Simulation summary

monoclinic hafnia (P2₁/c), La_Hf-Zr_Hf, spin-1/2 center with charge 0 and roughly C1 symmetry; DD-PBE0 on HSE06 geometries; total spin-up minus spin-down population of the Hf atoms: -0.03 electrons; total spin-up minus spin-down population of the La atoms: 0.02 electrons; total spin-up minus spin-down population of the O atoms: 1.00 electrons; total spin-up minus spin-down population of the Zr atoms: 0.00 electrons